Simulation summary

Calculations on CuRh4Sc5 [P4/mmm] with DFT (r2SCAN) yield a ρ × λ (worst axis) of 16.3 ×10⁻¹⁶ Ω m².